DFT results

We ran r2SCAN on r2SCAN+rVV10 geometries on an isolated slab with 6 metal-atom layers built from bulk P42/nmc Hf<sub>0.5</sub>Zr<sub>0.5</sub>O<sub>2</sub> in the (101) orientation (hkl referred to a 3.6×3.6×5.2 Å cell, Hf/Zr alternating planes, clean surfaces, 2 Dy substituting Hf and 1 O vacancy per 45 Å², dopants in the topmost cation layer) (remark: the same calculation in r2SCAN+rVV10 missed its lab check; the doped film is only metastable; the doped film is only metastable with the dopants in the middle; includes a rearrangement of a face with the dopants in the middle) and found that its segregation energy of dysprosium relative to the middle of the film, negative if favourable is -0.609 eV per Dy.

When a vacuum-separated HfO<sub>2</sub> (100) slab containing 6 cation planes and constructed from the non-centrosymmetric orthorhombic structure (space group Pca2_1) (polar axis [001], bare (1×2) slab, 2 Dy on Hf sites and 1 oxygen vacancy per 51 Å², dopants in the 2nd cation layer) is calculated with r2SCAN on r2SCAN+rVV10 geometries (remark: the same calculation in r2SCAN+rVV10 missed its lab check; the doped film is only metastable with the dopants in the middle; includes a rearrangement of a face with the dopants in the middle), the segregation energy of dysprosium relative to the middle of the film, negative if favourable is -0.179 eV per Dy.